{"formula": "magnesium orthovanadate (Mg3V2O8)", "sg": "Cmce", "case": "(100) biaxial strain, ε = +1.5%", "xc": "MACE-MPA-0 (machine-learned potential)", "cell volume per atom [Å3/atom]": 11.7}
{"formula": "Rh5Cd", "sg": "P4/mmm", "xc": "DFT-r2SCAN", "cell volume per atom [Å3/atom]": 14.5}